| formula | system | method | remark | result |
|---|---|---|---|---|
| C54 TiSi2(001) / 7.7 Cl atoms per nm² / bcc Mo(110) junction | stack reads bottom to top, 4-to-11 surface-cell matching with strain ≤ 2%, crystal-to-crystal rotation of close-packed rows 13°, lattice constants a < b < c | r2SCAN | an idealized interface; a lower structure may exist | Q_Bader/A of the Cl -5.4 e/nm² |
| polar orthorhombic Hf0.5Zr0.5O2 (space group 29) with a cation-site Ce fraction of 6.25% | (111) film biaxially strained by +1%, one Hf15Zr15Ce2O64 SQS, P reversal in 32 f.u., lowest path found, path unconstrained | r2SCAN+rVV10 | - | V‡ per cation site 34.21 Å³; theoretical band gap (at the transition state) 2.5 eV |
| the aqueous cleavage of the Zr-N bond of Zr(OH)3-NHZr(OH)3 (a cluster model of the oxidised surface of a nitride of Zr) by H3PO4 | 3 further explicit waters, etchant at 1 mol/L, a path on which the metal first binds the new group | ωB97M-V/SMD//B3LYP-D4 | this method missed its lab check; includes the metal's uptake of water; the metal may hold too few waters; forms with a further bridge, which can be much lower, were left out | electronic energy of the entrance-channel complex relative to the separated-reactant asymptote -234.1 kJ mol⁻¹; ΔE‡_el (separated reactants → TS1, Zr-O bond formation) -230.1 kJ mol⁻¹; Eel(intermediate) − Eel(separated reactants) with the bond intact and a new non-H2O ligand on the metal -269.2 kJ mol⁻¹; product complex (PC) electronic energy relative to infinitely separated reactants -309.4 kJ mol⁻¹ |
| BH2F on Ir(211) | - | RPBE//rev-vdW-DF2 | the same calculation in rev-vdW-DF2 missed its lab check; a bond is so stretched that an adsorbate may be little more than its pieces; some starts fell apart, so it may be short-lived | Ead (negative = bound) -0.75 eV; E_form (ref. BH3(g), HF(g), H2(g)) -2.07 eV |